Q: What does HSE06 give for monoclinic Mg5YAg6 (P2/m)?
A: The density of states within about 0.4 eV of the Fermi level is 0.292 states/eV per atom.